alpha-AlF3, oxygen interstitial | G₀W₀@r2SCAN + r2SCAN relaxation energies (remark: a lower state may be missing; the guest may have taken a host atom's site; the host's gap may be too narrow; not converged with the cell's size; not checked against measurements) | (-1/-2) level relative to the valence band maximum 8.97 eV
a-In–Ga–Zn–O with cation ratio In:Ga:Zn = 5:1:3, O atom (bonded to 1 Ga and 2 Zn; 1.81 Å from the defect) at interstitial H (charge -1; as a hydroxyl; nearest metals Zn at 2.4 Å, Zn at 2.4 Å, In at 2.7 Å, In at 2.7 Å and Ga at 2.7 Å) | r²SCAN (remark: such values missed their lab check; a learned potential made the glass; it may ionize in a larger cell; metals trap two of the electrons, and in HSE06 such forms are almost never as stable as charge +1) | electric quadrupole coupling constant C_Q of the O-17 nucleus 4.74 MHz | η (EFG) 0.80
aqueous half-reaction [RuO4] + H2O + H⁺ + e⁻ ⇌ [RuO3(OH)(H2O)] | PBE0-D3(BJ)/SMD//B3LYP-D4 with 12 explicit outer waters (remark: the method's mean absolute error on like measurements is 0.19 V; spin-contaminated) | standard reduction potential vs. SHE 1.32 V
silicon (001)-2x1 passivated with chlorine except at the sites involved, reaction BCl3(g) → BCl2* + Cl* (dissociative adsorption) at the two atoms of one dimer (bare Si and bare Si), 2.36 nm² cell | RPBE//r2SCAN+rVV10 (remark: not checked against measurements) | adsorption energy prior to reaction (negative values indicate binding) 0.20 eV | product energy relative to the isolated reactants -1.06 eV
the aqueous cleavage of the Si-H bond of Si(SiH3)(NH2)(OH)-H (a cluster model of silicon with nitrogen) by F⁻, 3 further explicit waters, etchant at 1 mol/L, associative path | ωB97M-V/SMD//B3LYP-D4 (remark: this method missed its lab check; the change with temperature is unreliable) | Gibbs free energy barrier at 80 °C (largest rise from the reactants or any preceding minimum) 79.3 kJ mol⁻¹ | decadic logarithm of the Eyring–Polanyi rate per bond in s⁻¹ at 80 °C with etchant at 1 mol dm⁻³ 1.1
CHNH(ads) → HCN(ads) + H(ads) on hexagonal MoSi2(10-11) (Si termination) | r2SCAN+rVV10//rev-vdW-DF2 (remark: the same calculation in rev-vdW-DF2 missed its lab check) | forward barrier E_a,fwd, referenced to the adsorbed reactant 1.27 eV
dissociation step *CHCC → *CHC + *C on the (111) facet of Al3Sc terminated by both Al and Sc | harmonic transition-state theory on RPBE//rev-vdW-DF2 (remark: an adsorbed atom has sunk below the surface; a much lower path may exist) | 300 °C reverse rate constant per site at unit coverages, log10(k/s⁻¹) 3.2
clean NiSi(010) slab (Miller indices referred to the Pnma cell with b shortest), F atom (in BF2; bonded to B; one of 2 alike) of reacted BF3 (split into BF2 (on Si) and F (on Si)), coverage 0.89 per nm² | r2SCAN ΔSCF on r2SCAN+rVV10 geometries (remark: not checked against measurements; the thin slab distorts; the surface is metastable, as it has a lower form; other products may be lower) | F 1s binding energy shift relative to F bonded to B in gas-phase BF3 (work function of the adsorbate-free surface added) -3.71 eV | initial-state F 1s chemical shift referenced to B-bonded F in the free BF3 molecule, after adding the surface's pre-adsorption work function -0.56 eV | F 1s final-state shift (screening part only) vs. B-bonded F in BF3(g), after adding the adsorbate-free surface work function -3.15 eV
aqueous protolytic equilibrium [Pb(C3H4N2)(H2O)3]²⁺ ⇄ [Pb(C3H4N2)(OH)(H2O)2]⁺ + H⁺, ligand, in any protonation state: imidazole | PBE0-D3(BJ)/SMD//B3LYP-D4 with 12 explicit outer waters (remark: the same calculation in ωB97M-V/SMD missed its lab check; the method's mean absolute error on like measurements is 2.2 log units) | −log₁₀ K_a (T = 25 °C) 6.3
bilayer van der Waals heterostructure of PtS2 on HfS2 in the antiparallel AbC BaC configuration, sites lettered from the bottom, anions in capitals, strained to a common lattice | rev-vdW-DF2 with spin-orbit coupling (remark: not checked against measurements) | valence band maximum with respect to the top-side vacuum level, at 0.30 of the Γ→K distance -6.349 eV | contribution of layer 1 from the bottom to the valence band maximum 16 % | contribution of layer 2 from the bottom to the valence band maximum 84 % | M-point conduction-band minimum (CBM) measured from the upper-surface vacuum level -5.595 eV | CBM weight on layer 1 from the bottom 99 % | CBM weight on layer 2 from the bottom 1 %
interstitial oxygen in amorphous indium gallium oxide (In:Ga = 1:5), at a site where it rests at charge 0 as a peroxide ion, with O bonded to Ga at 1.85 Å, Ga at 2.34 Å, and O bonded to Ga at 1.96 Å, In at 2.18 Å | DD-PBE0 (remark: a learned potential made the glass; not checked against measurements, and a related check on crystals missed; a single hole may be bound too weakly; one site in one model; includes a lasting rearrangement of the glass) | effective U parameter (correlation energy) -0.64 eV
a-In–Ga–Zn–O with cation ratio In:Ga:Zn = 2:1:2, In atom (neighbours O at 2.10, 2.12, 2.15, 2.24 and 2.32 Å; nearest metal Zn at 2.99 Å; 3.68 Å from the defect) at interstitial H (charge 0; as H on metal; nearest metals Zn at 1.7 Å, Zn at 1.8 Å, In at 2.9 Å, In at 3.3 Å and In at 3.5 Å) | HSE06 on r2SCAN geometries (remark: a learned potential made the glass; the structure isn't a minimum in HSE06; this form is never the stable one in HSE06) | N_s↑ − N_s↓ in the atom's PAW sphere -0.001 electrons | p-orbital spin population in the atom's PAW sphere -0.001 electrons | atomic d spin population ρ_d within the PAW radius 0.000 electrons